Calculated properties

Compound & Symmetry & Theory & Elastic constant C33 [GPa] & Elastic constant C44 [GPa] & ν_VRH & Polycrystalline longitudinal elastic wave velocity vl [km s⁻¹] & S-wave velocity of the polycrystalline material [km s⁻¹] & Debye temperature derived from elastic moduli [K] \\
\hline
HfVNb2N4 & P-6m2 & r²SCAN & 655.0 & 153.0 & 0.250 & 7.705 & 4.448 & 674.2 \\